Q: What does r²SCAN give for a Ga atom (bonded to 4 O; 3.31 Å from the defect) at an O vacancy (charge +2; the missing O was bonded to 1 In, 1 Ga and 1 Zn; nearest metals Zn at 2.0 Å, In at 2.3 Å, Ga at 2.9 Å, Zn at 3.2 Å and Ga at 3.3 Å) in a-InGaZnO$_{4}$ (low density, 4.75 g/cc) (remark: not checked against measurements; a learned potential made the glass; without the cell's charged background, about 0.2 eV higher per unit of positive charge; with the core hole its sign may differ)?
A: The initial-state Ga 1s core-level binding energy shift relative to the Ga average in the defect-free film is 0.82 eV and the Ga 1s binding energy shift in the initial-state approximation, relative to the same atom without the defect is 0.24 eV.